Computed values

Formula  System  Theory  Remark  Free energy rise between the two structures that determine the ωB97M-V barrier (25 °C) [kJ/mol]
rupture of the Si–O bond of SiH2(SiH3)-OH, a molecular model of silicon, by HF in aqueous medium  explicit solvation by 3 further H2O, 1 mol dm⁻³ etchant, by an associative mechanism  B3LYP-D4/C-PCM  this method missed its lab check  62.0
aqueous oxidation of the Si-Si bond of SiH(OSiH3)2-SiH3 (a cluster model of silicon's native oxide) by H2O2  1 M etchant, +3 explicit H2O, multi-step oxidation  B3LYP-D4/C-PCM  this method missed its lab check  95.3
breaking of the Ti-O bond in a cluster model of TiO2, Ti(OH)3-OTi(OH)3, on reaction with HF2⁻ in the aqueous phase  3 additional explicit water molecules, 1 M etchant, pathway in which the metal first binds the incoming group  B3LYP-D4/C-PCM  this method missed its lab check; the metal has fewer neighbors than in many solids, so may react far more easily than its film; the metal may hold too few waters; ωB97M-V's barriers on metals are below measured ones; forms with a further bridge, which can be much lower, were left out  38.0
Ge-S bond breaking by H3PO4(aq) in GeS2 modeled as a GeH2(OH)-SGeH3 cluster  with 3 extra water molecules treated explicitly, 1 mol L⁻¹ etchant, direct pathway involving no adduct  B3LYP-D4/C-PCM  this method missed its lab check  83.7
Si-N bond scission by aqueous H3PO4 in Si(NH2)F2-N(SiH3)2 (a model cluster for Si3N4)  explicit solvation by 3 further H2O, 1 mol dm⁻³ etchant, by an associative mechanism  B3LYP-D4/C-PCM  this method missed its lab check; ωB97M-V's Si-N barriers are far below those from measured etch rates  45.6
Ge-H bond cleavage in GeH(SiH3)(OH)-H (a cluster model of SiGe) by F⁻ in aqueous solution  explicit solvation by 3 further H2O, 1 mol dm⁻³ etchant, by an associative mechanism  B3LYP-D4/C-PCM  this method missed its lab check; rough, as its top isn't a saddle; ωB97M-V's barriers for Ge and SiGe are far above those from measured etch rates  160.8
the aqueous cleavage of the Si-N bond of Si(NH2)2F-N(SiH3)2 (a cluster model of silicon nitride) by water  3 further explicit waters, in pure water, associative path  B3LYP-D4/C-PCM  this method missed its lab check; probably overstates the barrier, as another protonated group would leave first; ωB97M-V's Si-N barriers are far below those from measured etch rates  67.1
hydrolytic cleavage of the scandium–nitrogen bond of the ScN model compound Sc(OH)2(H2O)-NHSc(OH)2(H2O) by H3O⁺ in aqueous acid  extra explicit H2O: 3, etchant: 1 mol/L, reaction type: hydrolysis  B3LYP-D4/C-PCM  this method missed its lab check; the metal has fewer neighbors than in many solids, so may react far more easily than its film; the metal may hold too few waters; ωB97M-V's barriers on metals are below measured ones; forms with a further bridge, which can be much lower, were left out  52.8
aqueous cleavage of the In-O bond of In(OH)2(H2O)-OGa(OH)2(H2O) (a cluster model of an oxide of In, Ga, Zn or Sn, such as IGZO or ITO) by F⁻  3 additional explicit water molecules, 1 M etchant, pathway in which the metal first binds the incoming group  B3LYP-D4/C-PCM  this method missed its lab check; the metal has fewer neighbors than in many solids, so may react far more easily than its film; the metal may hold too few waters; ωB97M-V's barriers on metals are below measured ones; forms with a further bridge, which can be much lower, were left out  29.0
aqueous-phase HF2⁻-induced scission of the silicon–nitrogen bond in SiH2(NH2)-NHSiH3 (a cluster representing hydrogen-rich nitride or polysilazane)  explicit solvation by 3 further H2O, 1 mol dm⁻³ etchant, by an associative mechanism  B3LYP-D4/C-PCM  this method missed its lab check; probably overstates the barrier, as another protonated group would leave first; ωB97M-V's Si-N barriers are far below those from measured etch rates  49.0
breaking of the Si-Ge bond in a cluster model of SiGe, SiH2(OH)-GeH3, on reaction with OH⁻ in the aqueous phase  explicit solvation by 3 further H2O, 1 mol dm⁻³ etchant, by an associative mechanism  B3LYP-D4/C-PCM  this method missed its lab check; ωB97M-V's barriers for Ge and SiGe are far above those from measured etch rates  68.6
Si-O bond breaking by NH3(aq) in SiO2 modeled as a Si(OH)3-OSiH3 cluster  explicit solvation by 3 further H2O, 1 mol dm⁻³ etchant, by an associative mechanism  B3LYP-D4/C-PCM  this method missed its lab check  107.0
aqueous-phase scission of the zirconium–oxygen bond in Zr(OH)3-OZr(OH)3 (a molecular model for ZrO2) by H2O2 (whose oxygen–oxygen bond stays intact)  3 additional explicit water molecules, 1 M etchant, pathway in which the metal first binds the incoming group  B3LYP-D4/C-PCM  this method missed its lab check; the metal has fewer neighbors than in many solids, so may react far more easily than its film; the metal may hold too few waters; ωB97M-V's barriers on metals are below measured ones; forms with a further bridge, which can be much lower, were left out  66.0
the aqueous cleavage of the Sc-O bond of ScF2(H2O)-OSc(OH)2(H2O) (a cluster model of Sc2O3) by HF with H3O⁺  3 further explicit waters, etchant at 1 mol/L, its parts already together, a path on which the metal first binds the new group  B3LYP-D4/C-PCM  this method missed its lab check; the metal has fewer neighbors than in many solids, so may react far more easily than its film; the metal may hold too few waters; ωB97M-V's barriers on metals are below measured ones; forms with a further bridge, which can be much lower, were left out  41.2
hydrolytic cleavage of the aluminum–nitrogen bond of the AlN model compound Al(OH)2(H2O)-NHAl(OH)2(H2O) by H3O⁺ in aqueous acid  extra explicit H2O: 3, etchant: 1 mol/L, reaction type: hydrolysis  B3LYP-D4/C-PCM  this method missed its lab check; the metal has fewer neighbors than in many solids, so may react far more easily than its film; the metal may hold too few waters; ωB97M-V's barriers on metals are below measured ones; forms with a further bridge, which can be much lower, were left out  61.0
Si–Si bond rupture in aqueous medium with HF as the etching species (silicon represented by the cluster Si(SiH3)2(OH)–SiH3)  1 further explicit water, etchant at 1 mol/L, associative path  B3LYP-D4/C-PCM  this method missed its lab check; a lower path may exist  144.8